| formula | space group | theory | remark | alloy formation enthalpy from the P4/mbm parent compounds RbSrCl3 and KSrCl3 [meV/atom] |
|---|---|---|---|---|
| Sr2RbKCl6 | Cmmm | PET-MAD-S 1.6 (machine-learned potential) | doubtful: the cell and its end members may not have kept one structure | 0.544 |